Computed values

NaMg2In2Cl7 (space group C2/m) by r2SCAN+SOC => hole-band spin splitting 0.00 meV, spin-splitting coefficient αVB 0.00 eV Å, conduction-band spin splitting Δc 0.00 meV, conduction band spin splitting parameter αc 0.00 eV Å